formula & symmetry & case & functional & remark & result \\
\hline
AsGa & - & Ga_As-Be_Ga, charge +1, atom: As with 1 Be at 2.22 Å and 3 Ga at 2.47 to 2.52 Å, 2.2 Å from the defect & PBEsol ΔSCF on r²SCAN geometries & such values missed their lab check; the ground state's spin is unsure; one k-point can split like atoms by about 0.3 eV & As 3d core-level shift relative to the perfect crystal 0.09 eV \\
4H-CSi & P63mc, no. 186 & Be_Si-As_Si, 4H polytype, charge -1, on the Si site with 4 C at 1.89 to 1.90 Å, atom: As with 4 C at 1.88 to 1.95 Å, part of the defect & HSE06 ΔSCF on r²SCAN geometries & such values missed their lab check & ΔEB(As 3d) relative to As_Si (q = +1) -0.97 eV \\
Al2O3/In0.5Ga0.5As(001) stack (As-terminated substrate) & - & As atom (bonded to 1 Ga at 2.48 Å, 1 In at 2.69 Å and 1 Al at 2.73 Å; 2.3 Å from the defect's centre; 0.8 Å into the In0.5Ga0.5As from the interface) at an As dangling bond (backed by one Al, one Ga and one In) with added OH (charge -1; spin moment 1 μB; 0.1 Å into the In0.5Ga0.5As from the interface) in a stack & r²SCAN ΔSCF on HSE06 geometries & atoms' shifts narrowly missed their lab check; one small model of the interface; the alloy is an ordered stand-in; the mean of any spin-split line; the passivant doesn't stay bonded at the defect; the defect has rebonded away from its first site & As 3d core-level shift relative to the same atom in the defect-free structure -1.17 eV \\